{"compound": "amorphous Si3N4 with 4.3 NH2 and 4.3 NH per nm²", "system": "etch step (*N)SiF3 + HF(g) + H2O(g) → *NH + H2O(g) + SiF4(g) (HF breaking the last Si-N back bond, with H2O as the proton's relay; once the site has reacted with 2 HF), at the Si that starts bonded to F at 1.57, F at 1.58, F at 1.59 and N at 1.68 Å, whose 1.68 Å bond breaks, 1.16 nm² cell", "method": "r2SCAN+rVV10", "remark": "one patch of a glass that a learned potential made; one site of one small amorphous model; the reference surface relaxed to a lower form; the surface is metastable, as it has a lower form", "highest occupied orbital energy of the initial slab on the absolute vacuum scale [eV]": -5.09, "energy of the lowest unoccupied state of the initial slab, referenced to vacuum [eV]": -0.94}
{"compound": "monoclinic hafnia", "system": "O vacancy paired with a S-on-O substitution (VO–SO), in its lowest form at each charge", "method": "HSE", "remark": "the supercell may bias an open shell's anisotropy; not checked against measurements", "strain derivative of the defect formation energy, dE_f/dε, for biaxial tension in the (001) plane, q = +1, EF at the VBM [meV/%]": -189, "formation energy strain slope, uniaxial tension ∥ [100], q = +1, EF − E_VBM = 0 [meV/%]": -17}
{"compound": "amorphous gallium zinc oxide with an atomic Ga:Zn ratio of 1:1", "system": "O atom (bonded to 2 Ga and 1 Zn; 2.71 Å from the defect) at an O vacancy holding one H (charge +1; as H on metal; the missing O was bonded to 2 Ga and 1 Zn; nearest metals Ga at 1.5 Å, Ga at 2.1 Å, Zn at 2.3 Å, Ga at 3.3 Å and Ga at 3.4 Å)", "method": "HSE06 on r2SCAN geometries", "remark": "such values missed their lab check; a learned potential made the glass", "oxygen-17 quadrupolar coupling C_Q [MHz]": 4.67}
{"compound": "an O vacancy near the interface of orthorhombic HfO2(100) on amorphous SiO2", "system": "0.6 Å into the amorphous SiO2 from interface 1, total charge +1, reaction: H in the O vacancy → the vacancy + H on a nearby anion", "method": "r²SCAN", "remark": "one path at one site in one model; only H's modes are counted, with one too many at the saddle; not checked against measurements", "zero-point energy of the transition state minus that of the reactant state, with hydrogen [eV]": 0.001, "zero-point energy correction to the forward activation energy, with deuterium [eV]": 0.001, "zero-point contribution to the barrier of the back reaction with hydrogen [eV]": -0.061, "change in reverse barrier height due to zero-point energy, D case [eV]": -0.043, "ΔZPE of reaction for H [eV]": 0.063, "ZPE correction to the reaction energy (D) [eV]": 0.044}